[HSE06-D3(BJ)//r2SCAN+rVV10] clean InN(0001) 2x2, In adatom model, neutral B atom on In's site, 1.30 nm² surface cell (remark: r2SCAN+rVV10 missed its lab check; its electronic state is in doubt): E_seg (atomic layer 5 → 3, negative if favorable) = -0.17 eV